DFT results

## tetragonal NaSr₂Mg₂O₂F₅ (space group I4/mmm, tetragonal)
r2SCAN+rVV10 results
computed band gap: 4.76 eV

## RbMn7Ge2 (space group Cmcm)
DFT (r2SCAN) results
net moment: 0.35 μB per atom

## GaVCl3 (space group R3c)
hybrid DFT (HSE06) results
computed band gap: 3.69 eV

## trigonal WAlGe (space group P3₂12, trigonal)
DFT (r2SCAN) results
energy of formation: -0.08 eV per atom

## orthorhombic Cu₁₈Au₆TlTe (space group Amm2, orthorhombic)
DFT (r2SCAN) results
net moment: 0.00 μB per atom

## monoclinic Cu₂BeSiTe₄ (space group Pc, monoclinic)
hybrid DFT (HSE06) results
computed least direct gap: 1.75 eV
computed band gap with spin-orbit coupling: 1.22 eV
density: 5.56 g/cm³
energy above competing phases: -8 meV/atom

## monoclinic TaSbO₅ (space group Cc, monoclinic)
DFT (r2SCAN) results
volume: 11.8 Å³ per atom

## LaDyAl2O6 (space group R32), (11-20) surface
DFT (r2SCAN) results
surface energy: 1.54 J/m²

## tetragonal BaSr₂BiBr₃ (space group P4/mmm, tetragonal)
hybrid DFT (HSE06) results
energy of formation: -1.90 eV per atom

## tetragonal Cs₄AuI₃ (space group P4/mmm, tetragonal)
r2SCAN+rVV10 results
volume: 44.8 Å³ per atom

## Fe2Co7Al6 (space group R-3m), interstitial H
DFT (r2SCAN) results
remark: in a cell of 15 atoms
binding energy of one added H atom: 0.09 eV
volume that one added H atom takes up: 1.6 Å³

## orthorhombic HfZrTiSi₄SbSe (space group Amm2, orthorhombic)
DFT (r2SCAN) results
volume: 17.6 Å³ per atom

## orthorhombic K₂BeTiO₄ (space group Pca2₁, orthorhombic)
hybrid DFT (HSE06) results
computed band gap: 6.30 eV

## ThMnB2 (space group Pnma), (100) surface
DFT (r2SCAN) results
work function: 3.68 eV

## tetragonal BaLaZr₃Os₂SnS(001) surface (space group P4/nmm, tetragonal)
DFT (PBEsol) results
surface energy: 0.38 J/m²

## Zr2VCo2IrGeBi2 (space group Imm2)
DFT (r2SCAN) results
energy of formation: -0.40 eV per atom